Simulation summary

r2SCAN+D3(BJ) gives Si2 Sn1 (space group I41/amd, no. 141) (remark: doubtful) a density of states N(E) averaged over approximately E_F ± 0.2 eV of 0.296 states/eV per atom.

r²SCAN gives ordered GaP0.75Sb0.25 (space group Amm2, no. 38) a G_VRH of 49.13 GPa, a Hill-averaged Young's modulus of 121.2 GPa, a Poisson's ratio ν_H in the Hill approximation of 0.234, a H_V (empirical estimate) of 7.419 GPa and an aggregate compressional wave velocity V_P of 5.542 km s⁻¹.

SevenNet-l3i5+D3(BJ) (machine-learned potential) gives ilmenite-type MgGeO3 (space group R-3) an energy relative to the C2/m phase of -109.1 meV per atom.

EAM (force field) predicts that Mo1 W2 (space group P-3m1, no. 164) (+1.5% (0001) biaxial strain) has a lowest ω_opt(Γ) (< 0 if imaginary) of 137.5 cm⁻¹.

GGA-PBEsol predicts that As1 Ga3 N1 P1 (space group Cm, no. 8) (+1% (001) biaxial strain) has a density of states N(E) averaged over approximately E_F ± 0.4 eV of 0.032 states/eV per atom, a strain-induced change in total energy of 1.795 meV per atom and an average in-plane stress (tensile positive) of 1.682 GPa.

GGA-PBEsol predicts that AlB2-type ScB2 (space group P6/mmm) has a density of states N(E) averaged over approximately E_F ± 0.2 eV of 0.306 states/eV per atom and a mean magnitude of the group velocity on the Fermi surface of 6.069 10⁵ m/s.

GGA-PBEsol gives Ca2 Ge1 N4 Ti1 (space group I-4, no. 82) an orientationally averaged effective hole mass (harmonic average) of 2.022 m_e.

GGA-PBEsol predicts that Ag1 Cu1 O4 (space group Amm2, no. 38) (5 GPa) has a density of states N(E) averaged over approximately E_F ± 0.2 eV of 0.704 states/eV per atom.

PBE+U gives CsLiMnO3 (space group Cmcm) a maximum local spin moment of 2.960 μ_B.

GGA-PBEsol gives rock-salt InN (space group Fm-3m) (at 3 GPa) an enthalpy referenced to the hexagonal wurtzite (WZ) structure of 110.0 meV per atom, a G_VRH of 111.3 GPa and a Hill-averaged Young's modulus of 278.2 GPa.

r²SCAN predicts that F1 Hg2 N1 (space group R3m, no. 160) has a computed bandgap of 0.00 eV.

HSE06@PBE predicts that a two-dimensional structure of Se1 Sn1 (-0.75% in-plane biaxial strain) has a computed bandgap of 1.13 eV.

GGA-PBE gives ordered Sn1.5Ge0.5C (space group I-4m2, no. 119) (remark: without LO-TO splitting) a highest-frequency Γ mode without LO–TO splitting of 518 cm⁻¹.

TPSS gives 4H-Au (space group P63/mmc) (remark: doubtful: the k-mesh, or the interpolation on it, may be too coarse) a density of states N(E) averaged over approximately E_F ± 0.2 eV of 0.291 states/eV per atom.

GFN1-xTB (tight binding) predicts that ordered Sn0.1Si0.4Ge0.5 (space group R3m, no. 160) (-2.25% (0001) biaxial strain) has an average volume per atom of 23.3 Å³ per atom.

PBE+D3(BJ) gives PbZnI4 (space group P3m1) (on the lattice of PbCdI4) a m_e* of 0.56 m_e.